Simulation summary

## Ba3Pt2Ga2 intermetallic (space group Immm)
r2SCAN results
interband ε2 at 3 eV: 7.7
interband ε2 at 5 eV: 6.1

## FeIr3 intermetallic (space group I4/mmm)
r2SCAN results
main component Vzz of the EFG tensor at Fe: -1.85 ×10²¹ V/m²
EFG asymmetry (Fe): 0.00